DFT results

Within r2SCAN+SOC, NbNi<sub>14</sub>Al (P4/mmm) is found to have an orbital magnetic moment of niobium with spins along c of -0.005 μ_B and a niobium orbital moment m<sub>orb</sub> for S ∥ a of -0.004 μ_B. Ru<sub>5</sub>IrGa<sub>6</sub> (Immm) was studied in DFT (r2SCAN), where its DOS at E<sub>F</sub> with SOC equals 0.77 per eV per atom. Within DFT (r2SCAN), Sr2YBiO6 (Pn-3) is found to have an yttrium electric field gradient (V<sub>zz</sub>) of -0.69 ×10²¹ V/m², an Y-site field-gradient asymmetry parameter of 0.00, a bismuth electric field gradient (V<sub>zz</sub>) of -0.66 ×10²¹ V/m², a Bi-site field-gradient asymmetry parameter of 0.00, a Bi quadrupolar coupling constant C<sub>Q</sub> (absolute value) of 6.69 MHz and a highest Bi NQR frequency of 1.12 MHz. MnGeN2 (Pna21) was studied in DFT (r2SCAN), where its single-crystal elastic constant C11 equals 262 GPa, its single-crystal elastic constant C12 equals 116 GPa, its single-crystal elastic constant C13 equals 99.5 GPa, its single-crystal elastic constant C22 equals 274 GPa, its single-crystal elastic constant C23 equals 115 GPa and its single-crystal elastic constant C33 equals 308 GPa. Ba<sub>6</sub>Rh<sub>2</sub>Au (P-31m) was studied in DFT (r2SCAN), where its barium electric field gradient (V<sub>zz</sub>) equals -5.56 ×10²¹ V/m², its Ba-site field-gradient asymmetry parameter equals 0.76, its Ba quadrupolar coupling constant C<sub>Q</sub> (absolute value) equals 31.7 MHz, its highest Ba NQR frequency equals 17.3 MHz, its rhodium electric field gradient (V<sub>zz</sub>) equals -1.63 ×10²¹ V/m² and its Rh-site field-gradient asymmetry parameter equals 0.00. Within DFT (r2SCAN), CsLaSiO<sub>4</sub> (P2<sub>1</sub>/m) is found to have an average Cs Bader charge of 0.88 e, an average La Bader charge of 2.19 e, an average Si Bader charge of 3.28 e and an average O Bader charge of -1.59 e. Li<sub>6</sub>Bi<sub>2</sub>O<sub>7</sub> (P2<sub>1</sub>/c) was studied in DFT (r2SCAN), where its average volume per atom equals 11.6 Å³/atom. cubic Laves phase DyMn<sub>2</sub> was studied in DFT (r2SCAN), where its optical absorption per unit volume of a small spherical particle in water between 400 and 700 nm equals 19 μm²/μm³ and its optical absorption per unit volume of a small spherical particle in water between 700 and 1350 nm equals 4.9 μm²/μm³. Tl<sub>2</sub>SrZrSe<sub>4</sub> (P2/m) was studied in r2SCAN+rVV10, where its strontium electric field gradient (V<sub>zz</sub>) equals -2.99 ×10²¹ V/m², its Sr-site field-gradient asymmetry parameter equals 0.67, its Sr quadrupolar coupling constant C<sub>Q</sub> (absolute value) equals 22.1 MHz, its highest Sr NQR frequency equals 3.54 MHz, its zirconium electric field gradient (V<sub>zz</sub>) equals -7.10 ×10²¹ V/m² and its Zr-site field-gradient asymmetry parameter equals 0.22. KSr2Nb3O9 (P-3m1) was studied in DFT (r2SCAN), where its reflectivity at 450 nm equals 5 %, its reflectivity at 550 nm equals 0.0 %, its reflectivity at 633 nm equals 56 % and its reflectivity at 650 nm equals 68 %. Ba<sub>2</sub>HfSe<sub>3</sub>S (Immm) was studied in r2SCAN+rVV10, where its Hf quadrupolar coupling constant C<sub>Q</sub> (absolute value) equals 645 MHz, its highest Hf NQR frequency equals 135 MHz, its sulfur electric field gradient (V<sub>zz</sub>) equals -1.10 ×10²¹ V/m², its S-site field-gradient asymmetry parameter equals 0.25, its S quadrupolar coupling constant C<sub>Q</sub> (absolute value) equals 1.84 MHz and its highest S NQR frequency equals 0.931 MHz. Y<sub>3</sub>CSb (Cmmm) was studied in DFT (r2SCAN), where its optical absorption per unit volume of a small spherical particle in water between 400 and 700 nm equals 14 μm²/μm³ and its optical absorption per unit volume of a small spherical particle in water between 700 and 1350 nm equals 8.8 μm²/μm³. Within r2SCAN+rVV10, C<sub>14</sub>H<sub>13</sub>N<sub>3</sub>O<sub>4</sub>S (P-1) is found to have an energy offset between the first and second valence bands of 0.09 eV. Within r2SCAN+rVV10, BaSnS<sub>2</sub> (P2<sub>1</sub>/c) is found to have an average Ba Bader charge of 1.48 e, an average Sn Bader charge of 0.91 e and an average S Bader charge of -1.20 e. Within DFT (r2SCAN), Y<sub>2</sub>Ni<sub>4</sub>ZnSn<sub>3</sub> (P-4m2) is found to have an E<sub>form</sub> of -0.47 eV atom⁻¹. K<sub>4</sub>RhO<sub>4</sub> (C2/m) was studied in hybrid DFT (HSE06), where its calculated energy band gap equals 2.58 eV. Within DFT (r2SCAN), La3PdGa3Ge2 (P-62m) is found to have a Pd quadrupolar coupling constant C<sub>Q</sub> (absolute value) of 31.3 MHz, a highest Pd NQR frequency of 9.38 MHz, a gallium electric field gradient (V<sub>zz</sub>) of -6.79 ×10²¹ V/m², a Ga-site field-gradient asymmetry parameter of 0.18, a Ga quadrupolar coupling constant C<sub>Q</sub> (absolute value) of 28.1 MHz and a highest Ga NQR frequency of 14.1 MHz. PdV2S4 (P-1) was studied in hybrid DFT (HSE06), where its calculated energy band gap equals 0.80 eV. Rb3CuSi4 (Pmmn) was studied in DFT (r2SCAN), where its hole eff. mass (c direction) equals 0.24 m₀ and its a-axis hole mass m<sub>h</sub>,a equals 2.5 m₀. Within r2SCAN+rVV10, KAm2Br6 (P-31m) is found to have a magnitude of the Am spin magnetic moment with spin-orbit coupling of 6.07 μ_B and a net spin magnetic moment including spin–orbit interaction of 12.71 μB per formula unit. Within DFT (r2SCAN), V<sub>7</sub>Co (I4/mmm) is found to have a mean sphere-integrated spin moment per Co atom of 1.03 μ_B. Within DFT (r2SCAN), Rb<sub>3</sub>Be<sub>2</sub>F<sub>8</sub> (R-3m) is found to have a saturation magnetic polarisation J<sub>s</sub> of 0.057 T and a DOS spin polarization at E<sub>F</sub> of -100 %. SrY2Zn6 (P6/mmm) was studied in DFT (r2SCAN), where its optical absorption per unit volume of a small spherical particle in water between 400 and 700 nm equals 34 μm²/μm³ and its optical absorption per unit volume of a small spherical particle in water between 700 and 1350 nm equals 5.0 μm²/μm³. Within DFT (r2SCAN), Ca<sub>2</sub>NiCuAs<sub>2</sub> (P-6m2) is found to have a modulus of elasticity in shear of 43.4 GPa, a Young modulus of 110 GPa, a Poisson's ratio of 0.26, a volumetric mass density of 4.97 g/cm³, a bulk modulus (K) of 71.9 GPa and a universal anisotropy index A^U of 0.36. Cs<sub>2</sub>LiCeI<sub>6</sub> (Fm-3m) was studied in hybrid DFT (HSE06), where its calculated lowest direct bandgap equals 4.04 eV. Within r2SCAN+U, Ba<sub>2</sub>Ni(BO<sub>3</sub>)<sub>2</sub> (C2/m) is found to have an E<sub>form</sub> of -2.72 eV atom⁻¹. Within r2SCAN+U+rVV10, Ca<sub>3</sub>Fe<sub>2</sub>O<sub>5</sub>Br<sub>2</sub> (I4/mmm) is found to have an iron electric field gradient (V<sub>zz</sub>) of 6.69 ×10²¹ V/m², a Fe-site field-gradient asymmetry parameter of 0.00, a bromine electric field gradient (V<sub>zz</sub>) of 1.06 ×10²¹ V/m², a Br-site field-gradient asymmetry parameter of 0.00, a Br quadrupolar coupling constant C<sub>Q</sub> (absolute value) of 7.88 MHz and a highest Br NQR frequency of 3.94 MHz. Within DFT (r2SCAN), NaLi<sub>2</sub>AsS<sub>4</sub> (I-42m) is found to have an electron DOS effective mass of 0.65 m₀, an effective DOS N<sub>c</sub> (T = 300 K) of 1.3e+19 per cm³, an energy offset of the second conduction band from the first of 2.08 eV, a valence-band hole effective mass of 2.8 m₀, a m<sub>dh</sub>* of 3.9 m₀ and a VB effective density of states at room temperature of 1.9e+20 per cm³. Within hybrid DFT (HSE06), Rb<sub>2</sub>BaCu<sub>2</sub>H<sub>6</sub> (C2/m) is found to have a calculated lowest direct bandgap of 2.11 eV and a calculated E<sub>g</sub> (with SOC) of 2.05 eV. CsLa<sub>2</sub>CuTeS<sub>3</sub> (Cmcm) was studied in r2SCAN+rVV10, where its tellurium electric field gradient (V<sub>zz</sub>) equals -2.46 ×10²¹ V/m² and its Te-site field-gradient asymmetry parameter equals 0.23. Within DFT (r2SCAN), GdRhSi (Pnma) is found to have a calculated energy band gap of 0.00 eV. La<sub>4</sub>CoNi (P2<sub>1</sub>/m) was studied in DFT (r2SCAN), where its single-crystal elastic constant C46 equals 3.3 GPa.